Calculated properties

Mn5PtNi2 [No. 139]
functional: PET-OMat-S (machine-learned potential)
elastic constant C44: 110.4 GPa
Poisson's ratio (Hill average): 0.287
longitudinal speed of sound in a polycrystal: 5.302 km/s
transverse speed of sound in a polycrystal: 2.899 km/s
elastic Debye temperature: 416.0 K

BaPt4O8 [No. 166]
functional: AM05
remark: doubtful: it includes the strain energy of another functional's geometry
formation energy: -0.71 eV per atom

Sc4InY2As7 [R-3m], at 4.5 GPa
functional: PBEsol
volume: 20.4 Å³ per atom

Ca3NiMnO6 [No. 167]
functional: r²SCAN
remark: not the ground state
lattice constant a: 9.124 Å
lattice constant c: 10.51 Å
density: 4.338 g/cm³
mean distance to the nearest neighbour: 2.045 Å
shortest distance from Ni to its first shell of neighbours: 2.126 Å
longest distance from Ni to its first shell of neighbours: 2.126 Å
expt.: a = 9.096, c = 10.567 Å (K4CdCl6 type)